Calculated properties

Crystal, Case, Method, Remark, Result
H2 on RuAl(100) with Al termination and an I precoverage of 5.6 per nm², 1.07 nm² cell, r2SCAN+rVV10//rev-vdW-DF2, "the same calculation in rev-vdW-DF2 missed its lab check on clean surfaces; a stray imaginary mode, so a lower structure may lie near", "surface binding energy of the adsorbate, Eb (negative if bound) -0.06 eV; change in E_ads with respect to the pristine surface (positive = less strongly bound) -0.01 eV"
reaction Hf(NH2)CpCl* → Hf(HCl)Cp(NH)* on Hf/N-terminated HfN(100), -, r2SCAN+rVV10//rev-vdW-DF2, this method puts whole depositions too far uphill, ΔEr (each adsorbed species calculated separately) 3.38 eV